Q: What does r²SCAN+rVV10 give for a Si3≡Si• dangling bond near the Al2O3/Si(001) interface (0.9 Å into the Si from interface 1, the upper (001) face of Si against Al2O3, total charge 0, reaction: Si-H + H2O → Si-OH + H2) (remark: one path at one site in one model; not checked against measurements)?
A: The energy difference between final and initial states, E_f − E_i is -0.29 eV.

Q: What does HISS give for O-vacancy defect near the interface of an amorphous SiO2 film on amorphous InGaZnO4 (model #2) (1.8 Å into the amorphous SiO2 from interface 1, total charge 0, reaction: Si-Si + NH3 → Si-NH2 + H-Si) (remark: one path at one site in one model; may include a change elsewhere in the stack; not checked against measurements)?
A: The energy difference between final and initial states, E_f − E_i is -2.54 eV.